Calculated properties

[HISS] monoclinic HfO2, lithium in an interstitial position paired with tin at the hafnium position, net magnetization 1 μB (q = 0), 0 μB (q = -1), metastable geometry for q = 0 (remark: one charge is never the lowest (negative U); the host also self-traps holes; such barriers missed their lab check, and real ones can be far lower): Marcus-theory energy barrier to hole capture, initial charge -1 = 2.32 eV
[HISS] ZrHfO4 (Pc), vacant zirconium site paired with a vacant oxygen site, 1Hf+2Zr-coordinated O site (mean 2.11 Å), net spin polarization 1 μB in the -1 charge state and 0 μB in the -2 charge state (remark: one charge is never the lowest (negative U); the host also self-traps holes; such barriers missed their lab check, and real ones can be far lower): Marcus-theory energy barrier to hole capture, initial charge -2 = 0.02 eV